First-principles data

| Crystal | Symmetry | Theory | Enthalpy of formation [eV/atom] |
|---|---|---|---|
| TlTb5Te4 | #87 | r2SCAN+rVV10 | -1.4 |
| AgMgGaTe3 | #20 | HSE06 | -0.6 |
| NaLaSe2 | R-3m | r2SCAN | -2.0 |
| Hg3CdSe4 | I-42m | r2SCAN+rVV10 | -0.3 |